Calculated properties

## aluminum (Fm3̄m, No. 225), I–vacancy complex, I next to 12 Al
r2SCAN meta-GGA results
minimum I-Al distance: 2.95 angstrom
I–vacancy distance (vacancy on the nearest ideal Al site): 0.00 angstrom